crystal, symmetry, case, measured, method, remark, result
rutile O₂V, -, -, "a = 4.55, c = 2.87 Å (rutile type), density = 4.65 g/cm³ (C4 (rutile type))", PBEsol, -, length of lattice vector a 4.536 angstrom; lattice constant c 2.803 angstrom; density 4.775 g/cc; mean nearest-neighbour distance 1.905 angstrom
cubic O₃PbRu, No. 221, external pressure of 5 GPa, -, r²SCAN, -, density of states at the Fermi energy 0.264 states/eV per atom; spin polarisation near the Fermi level -51.87 %; maximum spin magnetic moment on a single atom 1.145 μB
hexagonal S₄VW, No. 187, -, -, PBE+D3(BJ), -, "density 5.937 g/cc; mean nearest-neighbour distance 2.373 angstrom; length of lattice vector a 3.146 angstrom; lattice constant c 11.84 angstrom; ⟨dNN⟩ (V site, 6-fold coordination) 2.342 angstrom"
MgGeSi2O7, C2, -, -, PBE, without LO-TO splitting, top zone-centre optical mode 1040 cm⁻¹
trigonal C₄Si₃V, No. 156, -, -, rev-vdW-DF2, -, E_form -0.10 eV/atom
tetragonal AlNbO₆Sr₂, No. 123, -, -, r²SCAN, doubtful, harmonic mean of the directional hole effective masses 1.378 mₑ
trigonal C₄Si₂Ti₃V₃, No. 156, -, -, AM05, -, E_form -0.78 eV/atom
monoclinic Ba₂LaO₆V, No. 12, -, -, PBEsol, -, density 6.226 g/cc; mean nearest-neighbour distance 2.108 angstrom; length of lattice vector a 10.29 angstrom; b-axis lattice constant 5.929 angstrom; lattice constant c 6.002 angstrom; conventional unit cell angle β 125.3 degrees